Simulation summary

According to PBEsol, Sc4CAs2 [I4/mmm] has an elastic stiffness constant C33 of 223.0 GPa, an elastic stiffness constant C44 of 33.52 GPa, a Poisson's ratio from the Hill-averaged bulk and shear moduli of 0.268, a longitudinal wave velocity of the polycrystalline aggregate of 6.164 km/s, a S-wave velocity of the polycrystalline material of 3.468 km/s and a Debye temperature Θ_D from the average sound velocity of 437.1 K.
According to B3PW91, ordered HgS0.75Se0.25 [P-4m2] has a calculated band-gap energy of 0.52 eV.
According to PBEsol, Cu4BaP2 [R-3m] ((0001)-plane biaxial strain: -1%) has a density of states within about 0.2 eV of the Fermi energy of 0.293 states/eV per atom, a strain energy of 2.418 meV atom⁻¹ and a half-trace of the in-plane stress tensor (compression negative) of -2.287 GPa.
According to LDA, Pb4H8N2S2 [C2/c] has a calculated band-gap energy of 1.70 eV.